Simulation summary

- hexagonal W3B2C2 (space group P6_3/mmc): r2SCAN density 14.28 g/cm³, energy above competing phases 112 meV/atom, cohesive energy 7.51 eV/atom, states at Fermi level 0.28 per eV per atom
- calcite-type InBO3 (space group R-3c): r²SCANh energy of formation -2.31 eV/atom
- tetragonal PtIn16Sb15(100) surface (space group I-4m2): r2SCAN (remark: on the PtIn8Sb7 side of (100), next to Pt) barrier to splitting gaseous CH4 in r2SCAN 0.59 eV, barrier to splitting adsorbed CH4 in r2SCAN 0.74 eV, transition-state energy for splitting CH4 in r2SCAN 0.59 eV, energy of CH4's fragments side by side in r2SCAN 0.26 eV
- triclinic Ni4In2RhRuO12 (space group P1): r2SCAN density 7.09 g/cm³, energy above competing phases 90 meV/atom, cohesive energy 4.68 eV/atom, states at Fermi level 0.22 per eV per atom